We ran r²SCAN on F7Fr3Hg2 (I4/mmm) and found that its hole effective mass in the ab plane is 1.1 m0.
When Br2CdS3Sb2 (C2/m) is calculated with r2SCAN+rVV10, the hole effective mass along the b axis is 1.3 m0, the effective mass of holes at 12° to the a-axis is 2.4 m0 and the hole eff. mass (12° from ab-plane normal) is 6.1 m0.
When Au2F8KRb (I-4) is calculated with r²SCAN, the hole effective mass in the ab plane is 22 m0 and the c-axis hole effective mass is 41 m0.
When GdO8P2Y (I-4m2) is calculated with r²SCAN, the hole effective mass in the ab plane is 2.5 m0 and the c-axis hole effective mass is 8.4 m0.
When K2CaUSe4 (P2/m) is calculated with r2SCAN+rVV10, the hole effective mass along the b axis is 0.59 m0, the effective hole mass along a direction tilted 6° from the normal to the b–c plane is 18 m0 and the hole effective mass at 6 degrees from the crystallographic c direction is 38 m0.
We ran r2SCAN+rVV10 on Cs4VS4 (P42/nmc) and found that its hole effective mass in the ab plane is 7.1 m0 and its c-axis hole effective mass is 2.8 m0.
When C16H16N6 (P2_1/c) is calculated with r2SCAN+rVV10, the hole effective mass along the b axis is 1.4 m0.
We ran r²SCAN on F6In3KO2 (P-3m1) and found that its hole effective mass in the ab plane is 4.8 m0.
We ran r2SCAN+rVV10 on H2S2SeTh2 (R-3m) and found that its hole effective mass in the ab plane is 1.8 m0 and its c-axis hole effective mass is 1.9 m0.
When Bi2S4Sr (Cmcm) is calculated with r2SCAN+rVV10, the c-axis hole effective mass is 0.36 m0, the hole effective mass along the a axis is 0.92 m0 and the hole effective mass along the b axis is 1.9 m0.
We ran r2SCAN+U on F6In2NaV (R-3m) and found that its hole effective mass in the ab plane is 6.4 m0.
We ran r²SCAN on WO3 (Pbcn) and found that its c-axis hole effective mass is 1.7 m0, its hole effective mass along the a axis is 4.3 m0 and its hole effective mass along the b axis is 4.7 m0.
When SrUSn2S6 (R3) is calculated with r2SCAN+rVV10, the hole effective mass in the ab plane is 3.1 m0 and the c-axis hole effective mass is 7.7 m0.
When Sr2Cu2TeO6Br2 (P21/c) is calculated with r²SCAN, the c-axis hole effective mass is 10 m0, the hole effective mass along the b axis is 12 m0 and the hole effective mass perpendicular to the bc plane is 44 m0.
We ran r2SCAN+rVV10 on C18H14N2 (Pc) and found that its hole effective mass along the b axis is 3.0 m0 and its c-axis hole effective mass is 4.3 m0.
We ran r2SCAN+U on CaYCr2O8 (F222) and found that its c-axis hole effective mass is 3.8 m0, its hole effective mass along the a axis is 6.8 m0 and its hole effective mass along the b axis is 28 m0.